According to DD-PBE0 on HSE06 geometries, the complex formed by C incorporated on the O sublattice and Zr incorporated on the Hf sublattice in monoclinic HfO2 (P21/c, #14) (charge +1, spin 1/2, on the O site with 3 Hf at a mean 2.08 Å, about C1 symmetry, nucleus: O with 1 C at 1.45 Å, 2 Hf at 2.21 Å and 1 Zr at 2.22 Å, 1.45 Å from the atom with the most spin) has an isotropic part of the ¹⁷O hyperfine tensor of -10.7 MHz, a ¹⁷O anisotropic HFCC A_aniso (A∥ = A_iso + 2A_aniso) of -12.1 MHz, a CQ(¹⁷O) of -7.20 MHz and an atomic spin population (Voronoi partitioning) of 0.074 electrons. According to DD-PBE0 on HSE06 geometries, the complex formed by C incorporated on the O sublattice and Ga incorporated on the Al sublattice in α-Al2O3 (R-3c, #167) (charge +1, spin 1/2, about C1 symmetry, nucleus: O with 4 Al at 1.83 to 1.99 Å, 2.74 Å from the atom with the most spin) (remark: this charge is never the stable one) has an isotropic part of the ¹⁷O hyperfine tensor of -9.56 MHz, a ¹⁷O anisotropic HFCC A_aniso (A∥ = A_iso + 2A_aniso) of -3.82 MHz, a CQ(¹⁷O) of 2.52 MHz and an atomic spin population (Voronoi partitioning) of 0.022 electrons. According to PBEsol on HSE06 geometries, the complex formed by Y incorporated on the Zr sublattice and interstitial H in ZrHfO4 (Pc, #7) (polar orthorhombic phase, Hf and Zr in alternate (001) planes, charge +1, spin 1/2, about C1 symmetry, nucleus: O with 2 Hf at 2.08 to 2.13 Å, 1 Zr at 2.21 Å and 1 Y at 3.02 Å, 2.72 Å from the atom with the most spin) (remark: a lower, rearranged state exists) has an isotropic part of the ¹⁷O hyperfine tensor of -5.82 MHz, a ¹⁷O anisotropic HFCC A_aniso (A∥ = A_iso + 2A_aniso) of -12.2 MHz, a CQ(¹⁷O) of 0.78 MHz and an atomic spin population (Voronoi partitioning) of 0.078 electrons. According to PBEsol on HSE06 geometries, the complex formed by La incorporated on the Zr sublattice and Ti incorporated on the Zr sublattice in monoclinic ZrO2 (P21/c, #14) (charge -2, spin 1/2, about C1 symmetry, nucleus: O with 2 Zr at 2.03 to 2.06 Å and 1 Ti at 2.10 Å, 2.1 Å from the atom with the most spin) has an isotropic part of the ¹⁷O hyperfine tensor of 2.65 MHz, a ¹⁷O anisotropic HFCC A_aniso (A∥ = A_iso + 2A_aniso) of -1.23 MHz, a CQ(¹⁷O) of -0.44 MHz and an atomic spin population (Voronoi partitioning) of 0.009 electrons.